DFT results

Formula; Space group; Case; Functional; Result
Hf3TaN5; Cm; wavelength: 633, thickness: 10; r²SCAN; "lowest principal plasma energy 3.70 eV; ratio of the second-largest to the largest principal plasma energy 0.71; width of the transparency window above the lowest plasmon 0.00 eV; spectral reflectance at 633 nm 40 %; localized surface plasmon resonance quality factor −ε_1/ε_2 at 633 nm 0.00; L* value 59"
Y2MgGa2; P4/mbm; wavelength: 633, thickness: 10; GGA-PBE; "lowest principal plasma energy 2.89 eV; spectral reflectance at 633 nm 50 %; localized surface plasmon resonance quality factor −ε_1/ε_2 at 633 nm 0.09; L* value 76; CIE a* -1; CIELAB b* 5"
cubic perovskite MoBaO3; -; -; r²SCAN; "lowest principal plasma energy 1.76 eV; α_sol (flat surface) 51 %; localized surface plasmon resonance quality factor −ε_1/ε_2 at 633 nm 1.04; spectral reflectance at 633 nm 61 %; visible light transmission (VLT) at 10 nm film thickness 75 %; difference in reflectivity between polarization directions at a wavelength of 633 nm 11 points"
YCaSe2; R-3m, #166; -; r²SCAN; "lowest principal plasma energy 3.59 eV; α_sol (flat surface) 53 %; localized surface plasmon resonance quality factor −ε_1/ε_2 at 633 nm 0.04; spectral reflectance at 633 nm 22 %; light transmittance τ_v for a 10-nm-thick layer 88 %"